{"formula": "the reaction BH3* → BH2* + H* on Rh(111) precovered with 2.5 Me-amd per nm²", "case": "1.57 nm² cell, Me-amd: N,N'-dimethylacetamidinate", "xc": "optB88-vdW//rev-vdW-DF2", "remark": "the same calculation in rev-vdW-DF2 missed its lab check on clean surfaces' barriers", "energy barrier for the surface reaction from the adsorbed initial state [eV]": 0.12, "reverse activation barrier from the separately adsorbed products [eV]": 0.25}
{"formula": "Ge substituting for Ga near the Si₃N₄/GaN interfaces on both polar faces", "case": "3.2 Å into the GaN from interface 1, the Ga face, (0001), of GaN against Si3N4", "xc": "TASK", "remark": "one site in one model; one charge is only metastable; the same calculation in HSE06 missed its lab check", "ε(+1/0) − E_VBM, GaN [eV]": 3.37}
{"formula": "gas-phase DEA pathway of Cr(C₂H₄)(CO)₄ with Cr(CO)₄⁻ as the ionic fragment and C₂H₄ as the neutral fragment", "xc": "B2GP-PLYP-D3(BJ)//ωB97X-D3(BJ)", "remark": "not checked against measurements; spin-contaminated", "thermodynamic threshold (T = 0 K) [eV]": -0.15}
{"formula": "atomic hydrogen adsorbed on the Si-terminated (101̄2) surface of NbSi₂ with 7.8 preadsorbed CH₃ per nm²", "case": "1.53 nm² cell", "xc": "RPBE//rev-vdW-DF2", "remark": "the same calculation in rev-vdW-DF2 missed its lab check on clean surfaces; the surface itself rearranges; may include a further rebuilding of the surface", "formation energy w.r.t. H₂ gas [eV]": -0.47, "ΔE_ads relative to the clean surface (positive = weaker adsorption) [eV]": -0.15}
{"formula": "amorphous In-Ga-Zn oxide (In:Ga:Zn = 1:4:1)", "case": "In atom (bonded to 5 O at 2.04 to 2.51 Å), defect-free, quenched sample 3", "xc": "HSE06 on r²SCAN geometries", "remark": "such values missed their lab check, which had only other elements; a learned potential made the glass", "quadrupole coupling constant C_Q of ¹¹⁵In [MHz]": -312}
{"formula": "3C-SiC", "sg": "F4̄3m", "case": "Si-site vanadium, 3C polytype, charge 0, spin 1/2, about D2d symmetry, nucleus: Si with 4 C at 1.89 Å, 4.36 Å from the atom with the most spin, mean of 4 alike", "xc": "r²SCAN on HSE06 geometries", "Voronoi spin population of the atom [electrons]": 0.000}
{"formula": "bare (110)-oriented Mo", "case": "band of the W-F stretch of F bonded to W (one mode per cell) at the reacting site after the step WF6 → WF5* + F*, 1.1 nm² cell", "xc": "r²SCAN+rVV10", "remark": "not checked against measurements; the product may have lower forms", "IR intensity per cell from the dynamic dipole normal to the surface [km/mol]": 110}
{"formula": "TiO2", "sg": "P42/mnm", "case": "(111) surface, rutile-type structure, 15.3 Å slab, relaxed in the 1×1 cell, a corrugated cut whose sides interlock by 0.24 Å, with O outermost on both sides, on one of the slab's two faces, for the O atom 2.23 Å below the outermost atom", "xc": "r2SCAN meta-GGA", "remark": "may depend on the slab's thickness; the clean faces are a reconstruction, which may need heat to form", "vertical shift from the bulk lattice site (positive towards the vacuum) [Å]": 0.14, "lateral atomic relaxation from the bulk-truncated position [Å]": 0.48, "q_Bader [e]": -1.17, "nearest O–Ti separation [Å]": 1.872}